PBEsol gives NbNiSn in F-43m an elastic constant C44 of 64.71 GPa, a Poisson's ratio (Hill average) of 0.308, a longitudinal speed of sound in a polycrystal of 5.412 km/s, a transverse speed of sound in a polycrystal of 2.849 km/s and an elastic Debye temperature of 366.0 K. SevenNet-0 (machine-learned potential) predicts that HfTiWC2 in R3m has an elastic constant C44 of 92.22 GPa, a Poisson's ratio (Hill average) of 0.349, a longitudinal speed of sound in a polycrystal of 5.865 km/s, a transverse speed of sound in a polycrystal of 2.824 km/s and an elastic Debye temperature of 404.2 K. PET-MAD-S 1.6 (machine-learned potential) predicts that Rb₂Cu₂SeTe in P6̄m2 has an elastic constant C44 of 16.31 GPa, a Poisson's ratio (Hill average) of 0.242, a longitudinal speed of sound in a polycrystal of 3.581 km/s, a transverse speed of sound in a polycrystal of 2.090 km/s and an elastic Debye temperature of 225.8 K. PET-OMat-S (machine-learned potential) predicts that VNbC₂ in I4₁/amd has an elastic constant C44 of 148.1 GPa, a Poisson's ratio (Hill average) of 0.250, a longitudinal speed of sound in a polycrystal of 8.736 km/s, a transverse speed of sound in a polycrystal of 5.041 km/s and an elastic Debye temperature of 765.1 K. PET-OMat-S (machine-learned potential) predicts that B₂Al₂P₃As in P3m1 has an elastic constant C44 of 60.55 GPa, a Poisson's ratio (Hill average) of 0.220, a Vickers hardness (empirical estimate) of 10.37 GPa, a longitudinal speed of sound in a polycrystal of 7.971 km/s, a transverse speed of sound in a polycrystal of 4.777 km/s and an elastic Debye temperature of 614.4 K. SevenNet-0 (machine-learned potential) predicts that CaPt₆B₂ in P6/mmm has an elastic constant C44 of 4.69 GPa and a Poisson's ratio (Hill average) of 0.428. SevenNet-l3i5 (machine-learned potential) predicts that SrRhO₆I in P312 has an elastic constant C44 of 35.55 GPa, a Poisson's ratio (Hill average) of 0.314, a longitudinal speed of sound in a polycrystal of 5.187 km/s, a transverse speed of sound in a polycrystal of 2.700 km/s and an elastic Debye temperature of 367.9 K. PBEsol predicts that RbBaHgAs in F4̄3m has an elastic constant C44 of 19.14 GPa, a Poisson's ratio (Hill average) of 0.254, a longitudinal speed of sound in a polycrystal of 2.799 km/s, a transverse speed of sound in a polycrystal of 1.607 km/s and an elastic Debye temperature of 166.6 K. PET-MAD-S 1.6 (machine-learned potential) predicts that GaAl₂As₂Bi in I4̄m2 has an elastic constant C44 of 45.77 GPa, a Poisson's ratio (Hill average) of 0.252, a longitudinal speed of sound in a polycrystal of 4.471 km/s, a transverse speed of sound in a polycrystal of 2.574 km/s and an elastic Debye temperature of 288.2 K. PET-OMAD-S (machine-learned potential) predicts that Ag₂CuIn in P4/mmm has an elastic constant C44 of 36.86 GPa and a Poisson's ratio (Hill average) of 0.385. PET-OMat-S (machine-learned potential) predicts that Hg₅S₂Se₃ in I4̄m2 has an elastic constant C44 of 22.48 GPa, a Poisson's ratio (Hill average) of 0.342, a longitudinal speed of sound in a polycrystal of 2.918 km/s, a transverse speed of sound in a polycrystal of 1.430 km/s and an elastic Debye temperature of 155.2 K. MACE-MPA-0 (machine-learned potential) predicts that Y₃Ir₂CuAl₃ in P6̄2m has an elastic constant C44 of 61.81 GPa, a Poisson's ratio (Hill average) of 0.312, a longitudinal speed of sound in a polycrystal of 4.474 km/s, a transverse speed of sound in a polycrystal of 2.336 km/s and an elastic Debye temperature of 290.6 K. MACE-MPA-0 (machine-learned potential) predicts that Ru3Ga in I4/mmm has an elastic constant C44 of 106.8 GPa, a Poisson's ratio (Hill average) of 0.351, a longitudinal speed of sound in a polycrystal of 5.468 km/s, a transverse speed of sound in a polycrystal of 2.618 km/s and an elastic Debye temperature of 363.9 K. PET-OMat-S (machine-learned potential) gives Ti₂Ru₃ in I4/mmm an elastic constant C44 of 85.87 GPa, a Poisson's ratio (Hill average) of 0.309, a longitudinal speed of sound in a polycrystal of 6.085 km/s, a transverse speed of sound in a polycrystal of 3.196 km/s and an elastic Debye temperature of 435.7 K. PET-OMat-S (machine-learned potential) gives Sr₂NiAuN in P4/mmm an elastic constant C44 of 19.95 GPa, a Poisson's ratio (Hill average) of 0.301, a longitudinal speed of sound in a polycrystal of 3.891 km/s, a transverse speed of sound in a polycrystal of 2.075 km/s and an elastic Debye temperature of 248.8 K. MACE-MPA-0 (machine-learned potential) predicts that Sr₃Sc₂O₅Te in P4/mmm has an elastic constant C44 of 36.92 GPa, a Poisson's ratio (Hill average) of 0.271, a longitudinal speed of sound in a polycrystal of 5.467 km/s, a transverse speed of sound in a polycrystal of 3.065 km/s and an elastic Debye temperature of 389.9 K. MACE-MPA-0+D3(BJ) (machine-learned potential) gives LuHfTaO₆ in P4₂nm an elastic constant C44 of 85.23 GPa and a Poisson's ratio (Hill average) of 0.309. PBEsol predicts that MgTiNiCu in F-43m has an elastic constant C44 of 71.03 GPa, a Drude plasma energy (mean over directions) of 4.325 eV, a resistivity times mean free path, ρλ (mean over directions) of 9.316 10⁻¹⁶ Ω m², a Poisson's ratio (Hill average) of 0.317, a longitudinal speed of sound in a polycrystal of 5.780 km/s and a transverse speed of sound in a polycrystal of 2.994 km/s. PBEsol gives CaAuAs in P6₃mc an elastic constant C44 of 28.31 GPa, a Poisson's ratio (Hill average) of 0.280, a longitudinal speed of sound in a polycrystal of 3.693 km/s, a transverse speed of sound in a polycrystal of 2.043 km/s and an elastic Debye temperature of 242.9 K. MACE-MPA-0 (machine-learned potential) predicts that BeZnSn₂As₄ in I4̄ has an elastic constant C44 of 38.40 GPa, a Poisson's ratio (Hill average) of 0.301, a longitudinal speed of sound in a polycrystal of 4.414 km/s, a transverse speed of sound in a polycrystal of 2.355 km/s and an elastic Debye temperature of 269.9 K. PET-MAD-S 1.6 (machine-learned potential) gives In₅Ga₂P₃As₄ in R3m an elastic constant C44 of 27.60 GPa, a Poisson's ratio (Hill average) of 0.287, a Vickers hardness (empirical estimate) of 4.574 GPa, a longitudinal speed of sound in a polycrystal of 4.453 km/s, a transverse speed of sound in a polycrystal of 2.435 km/s and an elastic Debye temperature of 274.0 K. PET-OMat-S+D3(BJ) (machine-learned potential) predicts that Zr₃S₂Se₄ in R3 has an elastic constant C44 of 16.14 GPa and a Poisson's ratio (Hill average) of 0.221. EAM (force field) gives NiCuAl2 in R3m (remark: doubtful: it relaxed to a cell whose proportions differ from the given one's by over 8%) an elastic constant C44 of 23.30 GPa, a Poisson's ratio (Hill average) of 0.348, a longitudinal speed of sound in a polycrystal of 4.628 km/s, a transverse speed of sound in a polycrystal of 2.233 km/s and an elastic Debye temperature of 309.7 K. HSE12 gives Li₂RuIn in F4̄3m an elastic constant C44 of 50.97 GPa and a Poisson's ratio (Hill average) of 0.346.